Relaxed structures from a DFT study of Cr at the Σ3 (112)[1-10] symmetric tilt grain boundary in bcc Mo

They can include metastable forms and reference structures, such as a clean host or a free molecule. Learned potentials proposed many of the starting structures, and made any amorphous part.

A periodic cell (CrMo119, net moment 0.3 μB), relaxed in r2SCAN with the first 18 atoms held:
120
Lattice="8.9117 0 0 4.4559 8.186 0 0 0 25.8702" pbc="T T T"
Mo 2.228 0.467 0
Mo 6.684 0.467 0
Mo 2.228 3.196 0
Mo 6.684 3.196 0
Mo 6.684 5.924 0
Mo 11.14 5.924 0
Mo 4.456 2.271 1.358
Mo 8.912 2.271 1.358
Mo 4.456 5 1.358
Mo 8.912 5 1.358
Mo 4.456 7.728 1.358
Mo 8.912 7.728 1.358
Mo 4.456 2.271 24.513
Mo 8.912 2.271 24.513
Mo 4.456 5 24.513
Mo 8.912 5 24.513
Mo 4.456 7.728 24.513
Mo 8.912 7.728 24.513
Mo 2.226 1.374 2.615
Mo 6.683 1.374 2.615
Mo 6.683 4.102 2.615
Mo 11.139 4.102 2.615
Mo 6.683 6.831 2.615
Mo 11.139 6.831 2.615
Mo 4.453 0.45 3.903
Mo 8.909 0.451 3.902
Mo 4.453 3.179 3.902
Mo 8.909 3.179 3.902
Mo 4.453 5.908 3.902
Mo 8.909 5.908 3.902
Mo 2.223 2.275 5.185
Mo 6.679 2.275 5.185
Mo 6.679 5.003 5.186
Mo 11.135 5.003 5.186
Mo 6.679 7.732 5.184
Mo 11.135 7.732 5.184
Mo 4.452 1.37 6.476
Mo 8.908 1.37 6.477
Mo 4.452 4.1 6.476
Mo 8.908 4.098 6.478
Mo 4.452 6.828 6.477
Mo 8.908 6.827 6.477
Mo 2.223 0.465 7.769
Mo 6.681 0.466 7.769
Mo 2.225 3.192 7.771
Mo 6.679 3.191 7.771
Mo 6.679 5.924 7.768
Mo 11.137 5.924 7.768
Mo 4.451 2.29 9.048
Mo 4.45 5.02 9.05
Mo 8.906 2.281 9.055
Mo 8.906 5.015 9.055
Mo 8.906 7.747 9.05
Mo 4.45 7.754 9.064
Mo 2.202 1.353 10.342
Mo 6.696 1.353 10.343
Mo 6.676 4.093 10.335
Mo 11.134 4.093 10.335
Mo 6.665 6.828 10.335
Mo 11.144 6.828 10.335
Cr 8.903 0.467 11.522
Mo 4.447 0.459 11.577
Mo 4.447 3.197 11.581
Mo 8.903 3.152 11.588
Mo 8.903 5.917 11.587
Mo 4.447 5.967 11.586
Mo 2.205 2.25 12.92
Mo 6.684 2.25 12.92
Mo 6.671 4.988 12.935
Mo 11.131 4.988 12.935
Mo 6.647 7.722 12.922
Mo 11.155 7.723 12.922
Mo 8.902 0.442 14.205
Mo 4.446 0.448 14.281
Mo 4.446 3.166 14.29
Mo 8.902 3.192 14.291
Mo 4.446 5.892 14.293
Mo 8.902 5.916 14.287
Mo 2.21 1.348 15.533
Mo 6.684 1.348 15.533
Mo 6.676 4.077 15.54
Mo 11.13 4.077 15.54
Mo 6.671 6.812 15.534
Mo 11.135 6.812 15.534
Mo 4.449 2.272 16.823
Mo 8.905 2.267 16.812
Mo 4.449 5.002 16.827
Mo 8.905 5.008 16.826
Mo 4.449 7.731 16.815
Mo 8.905 7.736 16.823
Mo 2.221 0.452 18.102
Mo 6.679 0.452 18.102
Mo 2.221 3.18 18.104
Mo 6.679 3.18 18.105
Mo 6.678 5.91 18.104
Mo 11.134 5.909 18.104
Mo 4.451 1.36 19.395
Mo 8.907 1.359 19.395
Mo 4.451 4.088 19.396
Mo 8.907 4.086 19.393
Mo 4.451 6.818 19.394
Mo 8.907 6.819 19.397
Mo 2.223 2.267 20.688
Mo 6.679 2.268 20.688
Mo 6.679 4.997 20.688
Mo 11.135 4.997 20.688
Mo 6.679 7.725 20.687
Mo 11.135 7.725 20.687
Mo 4.452 0.445 21.97
Mo 8.908 0.444 21.968
Mo 4.452 3.173 21.97
Mo 8.908 3.173 21.969
Mo 4.452 5.902 21.97
Mo 8.908 5.901 21.969
Mo 2.227 1.369 23.256
Mo 6.683 1.369 23.256
Mo 6.683 4.098 23.257
Mo 11.138 4.098 23.257
Mo 6.683 6.827 23.256
Mo 11.138 6.827 23.256

A periodic cell (CrMo119), relaxed in r2SCAN with the first 18 atoms held:
120
Lattice="8.9117 0 0 4.4559 8.186 0 0 0 25.8702" pbc="T T T"
Mo 2.228 0.467 0
Mo 6.684 0.467 0
Mo 2.228 3.196 0
Mo 6.684 3.196 0
Mo 6.684 5.924 0
Mo 11.14 5.924 0
Mo 4.456 2.271 1.358
Mo 8.912 2.271 1.358
Mo 4.456 5 1.358
Mo 8.912 5 1.358
Mo 4.456 7.728 1.358
Mo 8.912 7.728 1.358
Mo 4.456 2.271 24.513
Mo 8.912 2.271 24.513
Mo 4.456 5 24.513
Mo 8.912 5 24.513
Mo 4.456 7.728 24.513
Mo 8.912 7.728 24.513
Mo 2.227 1.373 2.615
Mo 6.683 1.373 2.615
Mo 6.683 4.102 2.615
Mo 11.139 4.101 2.615
Mo 6.683 6.831 2.615
Mo 11.139 6.83 2.616
Mo 4.453 0.449 3.901
Mo 8.909 0.449 3.901
Mo 4.453 3.178 3.901
Mo 8.909 3.178 3.901
Mo 4.453 5.907 3.902
Mo 8.909 5.906 3.902
Mo 2.224 2.271 5.185
Mo 6.68 2.273 5.183
Mo 6.68 5.002 5.183
Mo 11.136 5 5.186
Mo 6.68 7.731 5.184
Mo 11.136 7.73 5.183
Mo 4.451 1.368 6.476
Mo 8.91 1.367 6.476
Mo 4.452 4.095 6.475
Mo 8.908 4.095 6.475
Mo 4.454 6.827 6.475
Mo 8.906 6.827 6.475
Mo 2.225 0.471 7.787
Mo 6.681 0.465 7.765
Mo 2.225 3.181 7.775
Mo 6.681 3.19 7.764
Mo 6.681 5.922 7.765
Mo 11.137 5.921 7.768
Mo 4.432 2.278 9.05
Mo 8.927 2.277 9.05
Mo 4.451 5.012 9.044
Mo 8.907 5.012 9.043
Mo 4.465 7.752 9.047
Mo 8.894 7.752 9.047
Cr 2.222 1.357 10.309
Mo 6.678 1.357 10.324
Mo 2.221 4.061 10.323
Mo 6.678 4.084 10.323
Mo 6.678 6.84 10.323
Mo 11.133 6.82 10.329
Mo 4.42 0.471 11.557
Mo 8.933 0.471 11.557
Mo 4.433 3.173 11.565
Mo 8.919 3.172 11.565
Mo 4.448 5.917 11.572
Mo 8.905 5.917 11.572
Mo 2.219 2.251 12.902
Mo 6.674 2.255 12.924
Mo 6.674 4.985 12.924
Mo 11.13 4.987 12.928
Mo 6.674 7.725 12.914
Mo 11.13 7.716 12.93
Mo 4.449 0.451 14.275
Mo 8.901 0.452 14.275
Mo 4.445 3.18 14.281
Mo 8.904 3.18 14.28
Mo 4.448 5.91 14.285
Mo 8.902 5.91 14.285
Mo 2.22 1.352 15.53
Mo 6.676 1.354 15.536
Mo 2.22 4.079 15.535
Mo 6.676 4.081 15.538
Mo 6.676 6.811 15.538
Mo 11.132 6.81 15.537
Mo 4.45 2.277 16.822
Mo 8.907 2.277 16.822
Mo 4.45 5.006 16.824
Mo 8.906 5.006 16.823
Mo 4.45 7.736 16.823
Mo 8.906 7.736 16.823
Mo 2.223 0.454 18.104
Mo 6.679 0.454 18.104
Mo 2.223 3.182 18.103
Mo 6.679 3.183 18.105
Mo 6.679 5.911 18.105
Mo 11.135 5.911 18.104
Mo 4.451 1.362 19.396
Mo 8.908 1.362 19.396
Mo 4.451 4.09 19.396
Mo 8.907 4.09 19.396
Mo 4.452 6.819 19.396
Mo 8.907 6.819 19.396
Mo 2.224 2.269 20.688
Mo 6.68 2.269 20.689
Mo 6.68 4.998 20.689
Mo 11.136 4.998 20.688
Mo 6.68 7.726 20.688
Mo 11.136 7.726 20.688
Mo 4.453 0.445 21.97
Mo 8.909 0.445 21.97
Mo 4.453 3.174 21.97
Mo 8.909 3.174 21.97
Mo 4.453 5.903 21.97
Mo 8.909 5.903 21.97
Mo 2.227 1.37 23.256
Mo 6.683 1.37 23.257
Mo 6.683 4.099 23.257
Mo 11.139 4.099 23.257
Mo 6.683 6.827 23.257
Mo 11.139 6.828 23.257

A periodic cell (CrMo119, net moment 1.4 μB), relaxed in r2SCAN with the first 18 atoms held:
120
Lattice="8.9117 0 0 4.4559 8.186 0 0 0 25.8702" pbc="T T T"
Mo 2.228 0.467 0
Mo 6.684 0.467 0
Mo 2.228 3.196 0
Mo 6.684 3.196 0
Mo 6.684 5.924 0
Mo 11.14 5.924 0
Mo 4.456 2.271 1.358
Mo 8.912 2.271 1.358
Mo 4.456 5 1.358
Mo 8.912 5 1.358
Mo 4.456 7.728 1.358
Mo 8.912 7.728 1.358
Mo 4.456 2.271 24.513
Mo 8.912 2.271 24.513
Mo 4.456 5 24.513
Mo 8.912 5 24.513
Mo 4.456 7.728 24.513
Mo 8.912 7.728 24.513
Mo 2.227 1.372 2.614
Mo 6.683 1.372 2.614
Mo 6.683 4.101 2.614
Mo 11.138 4.101 2.614
Mo 6.683 6.83 2.614
Mo 11.139 6.829 2.614
Mo 4.453 0.448 3.9
Mo 8.909 0.448 3.9
Mo 4.453 3.177 3.901
Mo 8.909 3.177 3.901
Mo 4.453 5.906 3.901
Mo 8.909 5.906 3.901
Mo 2.224 2.271 5.183
Mo 6.68 2.272 5.183
Mo 6.68 5 5.183
Mo 11.136 5 5.184
Mo 6.68 7.729 5.183
Mo 11.136 7.729 5.184
Mo 4.452 1.367 6.475
Mo 8.908 1.367 6.475
Mo 4.452 4.095 6.474
Mo 8.909 4.095 6.474
Mo 4.453 6.824 6.474
Mo 8.907 6.824 6.474
Mo 2.224 0.46 7.764
Mo 6.68 0.46 7.764
Mo 2.224 3.188 7.768
Mo 6.68 3.189 7.767
Mo 6.68 5.917 7.766
Mo 11.136 5.916 7.77
Mo 4.45 2.283 9.048
Mo 8.907 2.283 9.048
Mo 4.449 5.012 9.047
Mo 8.909 5.012 9.047
Mo 4.452 7.743 9.047
Mo 8.905 7.743 9.047
Mo 2.221 1.364 10.344
Mo 6.677 1.359 10.333
Mo 2.221 4.077 10.343
Mo 6.677 4.085 10.331
Mo 6.677 6.815 10.331
Mo 11.133 6.82 10.335
Mo 4.436 0.468 11.592
Mo 8.915 0.469 11.592
Mo 4.44 3.183 11.59
Mo 8.911 3.184 11.59
Mo 4.446 5.915 11.58
Mo 8.906 5.914 11.58
Cr 2.218 2.237 12.938
Mo 6.674 2.259 12.938
Mo 6.674 4.996 12.938
Mo 11.13 4.977 12.938
Mo 6.673 7.699 12.938
Mo 11.13 7.713 12.938
Mo 4.435 0.461 14.28
Mo 8.914 0.461 14.28
Mo 4.439 3.176 14.282
Mo 8.91 3.176 14.281
Mo 4.444 5.907 14.291
Mo 8.905 5.907 14.291
Mo 2.219 1.359 15.53
Mo 6.676 1.354 15.54
Mo 2.22 4.072 15.53
Mo 6.676 4.081 15.542
Mo 6.676 6.81 15.542
Mo 11.132 6.816 15.538
Mo 4.449 2.278 16.825
Mo 8.906 2.278 16.825
Mo 4.447 5.007 16.826
Mo 8.908 5.006 16.826
Mo 4.451 7.737 16.826
Mo 8.904 7.738 16.826
Mo 2.223 0.456 18.108
Mo 6.679 0.455 18.108
Mo 2.223 3.183 18.104
Mo 6.679 3.184 18.105
Mo 6.679 5.912 18.106
Mo 11.135 5.911 18.101
Mo 4.451 1.363 19.397
Mo 8.907 1.363 19.397
Mo 4.451 4.091 19.398
Mo 8.908 4.091 19.398
Mo 4.452 6.821 19.398
Mo 8.906 6.82 19.398
Mo 2.224 2.269 20.689
Mo 6.68 2.27 20.689
Mo 6.68 4.998 20.689
Mo 11.136 4.999 20.689
Mo 6.68 7.727 20.689
Mo 11.136 7.728 20.688
Mo 4.453 0.446 21.971
Mo 8.908 0.446 21.971
Mo 4.453 3.175 21.97
Mo 8.909 3.175 21.97
Mo 4.453 5.904 21.97
Mo 8.909 5.904 21.97
Mo 2.227 1.371 23.257
Mo 6.683 1.37 23.257
Mo 6.683 4.099 23.257
Mo 11.139 4.099 23.257
Mo 6.683 6.828 23.257
Mo 11.139 6.828 23.257

A slab (CrMo119, net moment 2.7 μB), relaxed in r2SCAN with the first 18 atoms held:
120
Lattice="8.9117 0 0 4.4559 8.186 0 0 0 37.14" pbc="T T F"
Mo 4.454 2.361 16.59
Mo 8.91 2.361 16.59
Mo 4.454 5.09 16.59
Mo 8.91 5.09 16.59
Mo 4.454 7.818 16.59
Mo 8.91 7.818 16.59
Mo 2.226 0.507 17.919
Mo 6.682 0.507 17.919
Mo 2.226 3.236 17.919
Mo 6.682 3.236 17.919
Mo 6.682 5.965 17.919
Mo 11.138 5.965 17.919
Mo 4.454 2.205 19.281
Mo 8.91 2.205 19.281
Mo 4.454 4.934 19.281
Mo 8.91 4.934 19.281
Mo 4.454 7.663 19.281
Mo 8.91 7.663 19.281
Mo 4.453 0.472 6.515
Cr 8.907 0.464 6.462
Mo 4.45 3.217 6.515
Mo 8.908 3.253 6.515
Mo 4.453 5.869 6.504
Mo 8.908 5.978 6.525
Mo 2.256 1.429 7.598
Mo 6.647 1.429 7.598
Mo 6.701 4.145 7.591
Mo 11.116 4.146 7.59
Mo 6.64 6.88 7.591
Mo 11.176 6.879 7.591
Mo 4.453 2.392 8.885
Mo 8.91 2.37 8.853
Mo 4.454 5.1 8.876
Mo 8.909 5.137 8.881
Mo 4.453 7.829 8.919
Mo 8.909 7.842 8.883
Mo 2.223 0.549 10.156
Mo 6.685 0.549 10.156
Mo 2.217 3.276 10.164
Mo 6.691 3.276 10.165
Mo 6.688 5.998 10.163
Mo 11.132 5.997 10.162
Mo 4.454 1.446 11.483
Mo 8.91 1.456 11.491
Mo 4.454 4.178 11.482
Mo 8.91 4.172 11.479
Mo 4.454 6.912 11.468
Mo 8.91 6.909 11.49
Mo 6.68 7.8 12.75
Mo 11.139 7.8 12.75
Mo 2.223 2.342 12.754
Mo 6.684 2.342 12.753
Mo 6.678 5.076 12.753
Mo 11.142 5.076 12.753
Mo 4.454 0.537 14.036
Mo 8.91 0.531 14.031
Mo 4.454 3.264 14.035
Mo 8.91 3.267 14.036
Mo 4.454 5.993 14.039
Mo 8.91 5.993 14.032
Mo 2.227 1.452 15.312
Mo 6.683 1.451 15.311
Mo 6.682 4.18 15.313
Mo 11.138 4.179 15.312
Mo 6.683 6.91 15.314
Mo 11.137 6.909 15.314
Mo 2.226 1.326 20.534
Mo 6.683 1.326 20.534
Mo 2.227 4.054 20.534
Mo 6.683 4.054 20.534
Mo 6.683 6.783 20.534
Mo 11.138 6.783 20.534
Mo 4.455 0.399 21.832
Mo 8.911 0.399 21.833
Mo 4.455 3.127 21.832
Mo 8.911 3.127 21.832
Mo 4.455 5.855 21.832
Mo 8.911 5.856 21.832
Mo 2.228 2.228 23.104
Mo 6.684 2.228 23.104
Mo 6.684 4.956 23.104
Mo 11.139 4.956 23.103
Mo 6.684 7.685 23.104
Mo 11.14 7.685 23.103
Mo 4.456 1.304 24.397
Mo 8.912 1.304 24.397
Mo 4.456 4.033 24.397
Mo 8.912 4.033 24.397
Mo 4.456 6.762 24.398
Mo 8.912 6.762 24.397
Mo 2.228 0.41 25.661
Mo 6.684 0.41 25.661
Mo 2.228 3.138 25.661
Mo 6.684 3.138 25.661
Mo 6.684 5.867 25.661
Mo 11.14 5.867 25.661
Mo 4.456 2.237 26.988
Mo 8.912 2.237 26.988
Mo 4.456 4.965 26.988
Mo 8.912 4.965 26.988
Mo 4.456 7.694 26.988
Mo 8.912 7.694 26.988
Mo 2.229 1.354 28.266
Mo 6.684 1.354 28.266
Mo 2.229 4.083 28.266
Mo 6.684 4.083 28.266
Mo 6.684 6.811 28.266
Mo 11.14 6.811 28.266
Mo 4.456 0.37 29.558
Mo 8.912 0.37 29.558
Mo 4.456 3.099 29.558
Mo 8.912 3.099 29.558
Mo 4.456 5.827 29.558
Mo 8.912 5.827 29.558
Mo 2.229 2.174 30.636
Mo 6.684 2.174 30.636
Mo 6.684 4.903 30.636
Mo 11.14 4.903 30.636
Mo 6.685 7.632 30.636
Mo 11.14 7.632 30.636

A slab (CrMo119), relaxed in r2SCAN with the first 18 atoms held:
120
Lattice="8.9117 0 0 4.4559 8.186 0 0 0 37.14" pbc="T T F"
Mo 4.454 2.361 16.59
Mo 8.91 2.361 16.59
Mo 4.454 5.09 16.59
Mo 8.91 5.09 16.59
Mo 4.454 7.818 16.59
Mo 8.91 7.818 16.59
Mo 2.226 0.507 17.919
Mo 6.682 0.507 17.919
Mo 2.226 3.236 17.919
Mo 6.682 3.236 17.919
Mo 6.682 5.965 17.919
Mo 11.138 5.965 17.919
Mo 4.454 2.205 19.281
Mo 8.91 2.205 19.281
Mo 4.454 4.934 19.281
Mo 8.91 4.934 19.281
Mo 4.454 7.663 19.281
Mo 8.91 7.663 19.281
Mo 4.452 0.483 6.511
Mo 8.908 0.483 6.511
Mo 4.452 3.211 6.511
Mo 8.908 3.211 6.511
Mo 4.452 5.94 6.511
Mo 8.908 5.94 6.511
Mo 2.224 1.407 7.585
Mo 6.68 1.407 7.586
Mo 6.68 4.136 7.585
Mo 11.136 4.136 7.585
Mo 6.68 6.864 7.585
Mo 11.136 6.864 7.585
Mo 4.454 2.392 8.878
Mo 8.91 2.392 8.878
Mo 4.454 5.121 8.878
Mo 8.91 5.121 8.878
Mo 4.454 7.85 8.878
Mo 8.91 7.85 8.878
Mo 2.226 0.547 10.158
Mo 6.682 0.547 10.158
Mo 2.226 3.276 10.158
Mo 6.682 3.276 10.158
Mo 6.682 6.004 10.158
Mo 11.138 6.004 10.158
Mo 4.454 1.451 11.486
Mo 8.91 1.451 11.486
Mo 4.454 4.179 11.486
Mo 8.91 4.179 11.486
Mo 4.454 6.908 11.486
Mo 8.91 6.908 11.486
Mo 2.226 2.341 12.752
Mo 6.682 2.342 12.752
Mo 6.682 5.07 12.752
Mo 11.138 5.07 12.752
Mo 6.682 7.799 12.752
Mo 11.138 7.799 12.752
Mo 4.454 0.536 14.034
Mo 8.91 0.536 14.034
Mo 4.454 3.265 14.034
Mo 8.91 3.265 14.034
Mo 4.454 5.993 14.034
Mo 8.91 5.994 14.034
Mo 2.226 1.451 15.311
Mo 6.682 1.451 15.311
Mo 6.682 4.18 15.311
Mo 11.138 4.18 15.311
Mo 6.682 6.909 15.311
Mo 11.138 6.909 15.311
Mo 2.226 1.326 20.534
Mo 6.682 1.326 20.534
Mo 2.227 4.054 20.534
Mo 6.683 4.055 20.534
Mo 6.682 6.784 20.534
Mo 11.138 6.783 20.534
Mo 4.455 0.4 21.832
Mo 8.911 0.4 21.832
Mo 4.455 3.128 21.832
Mo 8.911 3.128 21.832
Mo 4.455 5.856 21.832
Mo 8.912 5.856 21.832
Mo 2.228 2.226 23.106
Mo 6.684 2.229 23.104
Mo 6.684 4.957 23.102
Mo 11.139 4.955 23.108
Mo 6.684 7.686 23.102
Mo 11.139 7.686 23.103
Mo 4.453 1.305 24.398
Mo 8.915 1.305 24.399
Mo 4.455 4.032 24.397
Mo 8.913 4.032 24.397
Mo 4.458 6.765 24.395
Mo 8.91 6.765 24.395
Mo 2.228 0.418 25.677
Mo 6.684 0.412 25.656
Mo 2.228 3.128 25.672
Mo 6.684 3.137 25.655
Mo 6.684 5.868 25.656
Mo 11.14 5.87 25.66
Mo 4.433 2.229 26.991
Mo 8.935 2.229 26.991
Mo 4.456 4.965 26.978
Mo 8.912 4.965 26.978
Mo 4.471 7.706 26.985
Mo 8.896 7.707 26.985
Mo 6.684 1.351 28.248
Mo 6.684 4.079 28.25
Cr 2.228 1.373 28.276
Mo 2.228 4.06 28.252
Mo 6.684 6.837 28.252
Mo 11.14 6.811 28.252
Mo 4.442 0.375 29.525
Mo 8.925 0.375 29.526
Mo 4.453 3.086 29.523
Mo 8.915 3.085 29.523
Mo 4.453 5.826 29.537
Mo 8.914 5.826 29.537
Mo 2.228 2.118 30.539
Mo 6.684 2.155 30.611
Mo 6.685 4.903 30.605
Mo 11.14 4.913 30.608
Mo 6.684 7.641 30.604
Mo 11.14 7.628 30.617

A slab (CrMo119, net moment 1.5 μB), relaxed in r2SCAN with the first 18 atoms held:
120
Lattice="8.9117 0 0 4.4559 8.186 0 0 0 37.14" pbc="T T F"
Mo 4.454 2.361 16.59
Mo 8.91 2.361 16.59
Mo 4.454 5.09 16.59
Mo 8.91 5.09 16.59
Mo 4.454 7.818 16.59
Mo 8.91 7.818 16.59
Mo 2.226 0.507 17.919
Mo 6.682 0.507 17.919
Mo 2.226 3.236 17.919
Mo 6.682 3.236 17.919
Mo 6.682 5.965 17.919
Mo 11.138 5.965 17.919
Mo 4.454 2.205 19.281
Mo 8.91 2.205 19.281
Mo 4.454 4.934 19.281
Mo 8.91 4.934 19.281
Mo 4.454 7.663 19.281
Mo 8.91 7.663 19.281
Mo 4.452 0.482 6.511
Mo 8.908 0.482 6.511
Mo 4.452 3.21 6.511
Mo 8.908 3.21 6.511
Mo 4.452 5.939 6.511
Mo 8.908 5.939 6.511
Mo 2.224 1.406 7.586
Mo 6.68 1.406 7.586
Mo 6.68 4.135 7.586
Mo 11.136 4.135 7.586
Mo 6.68 6.864 7.586
Mo 11.136 6.864 7.586
Mo 4.454 2.392 8.879
Mo 8.91 2.392 8.879
Mo 4.454 5.12 8.879
Mo 8.91 5.12 8.879
Mo 4.454 7.849 8.879
Mo 8.91 7.849 8.879
Mo 2.226 0.546 10.158
Mo 6.682 0.546 10.158
Mo 2.226 3.275 10.158
Mo 6.682 3.275 10.158
Mo 6.682 6.003 10.158
Mo 11.138 6.003 10.158
Mo 4.454 1.45 11.486
Mo 8.91 1.45 11.486
Mo 4.454 4.179 11.486
Mo 8.91 4.179 11.486
Mo 4.454 6.907 11.486
Mo 8.91 6.907 11.486
Mo 2.226 2.341 12.752
Mo 6.682 2.341 12.752
Mo 6.682 5.07 12.752
Mo 11.138 5.07 12.752
Mo 6.682 7.798 12.752
Mo 11.138 7.798 12.752
Mo 4.454 0.536 14.034
Mo 8.91 0.536 14.034
Mo 4.454 3.264 14.035
Mo 8.91 3.264 14.034
Mo 4.454 5.993 14.035
Mo 8.91 5.993 14.034
Mo 2.226 1.451 15.311
Mo 6.682 1.451 15.311
Mo 6.682 4.179 15.311
Mo 11.138 4.179 15.311
Mo 6.682 6.908 15.311
Mo 11.138 6.908 15.311
Mo 2.226 1.326 20.534
Mo 6.682 1.327 20.534
Mo 2.226 4.055 20.534
Mo 6.682 4.055 20.533
Mo 6.682 6.784 20.533
Mo 11.138 6.784 20.533
Mo 4.454 0.399 21.832
Mo 8.91 0.398 21.833
Mo 4.455 3.128 21.833
Mo 8.91 3.129 21.831
Mo 4.454 5.856 21.83
Mo 8.911 5.857 21.833
Mo 2.228 2.229 23.103
Mo 6.683 2.229 23.103
Mo 6.682 4.958 23.104
Mo 11.14 4.958 23.103
Mo 6.683 7.686 23.105
Mo 11.139 7.687 23.105
Mo 4.455 1.304 24.4
Mo 8.911 1.31 24.394
Mo 4.456 4.035 24.4
Mo 8.912 4.032 24.399
Mo 4.455 6.763 24.401
Mo 8.911 6.764 24.395
Mo 2.228 0.41 25.66
Mo 6.683 0.41 25.66
Mo 2.229 3.139 25.661
Mo 6.683 3.139 25.661
Mo 6.687 5.866 25.66
Mo 11.136 5.866 25.66
Mo 4.455 2.238 26.991
Mo 8.911 2.227 26.99
Mo 4.455 4.965 26.992
Mo 8.911 4.971 26.986
Mo 4.455 7.695 26.968
Mo 8.911 7.696 26.994
Mo 2.221 1.353 28.262
Mo 6.69 1.354 28.262
Mo 2.226 4.081 28.263
Mo 6.686 4.081 28.263
Mo 6.668 6.821 28.266
Mo 11.155 6.821 28.266
Cr 8.911 0.348 29.517
Mo 8.911 3.117 29.537
Mo 4.455 0.355 29.578
Mo 4.455 3.09 29.561
Mo 4.456 5.824 29.55
Mo 8.912 5.836 29.559
Mo 2.194 2.158 30.611
Mo 6.719 2.158 30.611
Mo 6.683 4.909 30.629
Mo 11.14 4.909 30.628
Mo 6.68 7.622 30.626
Mo 11.146 7.621 30.626
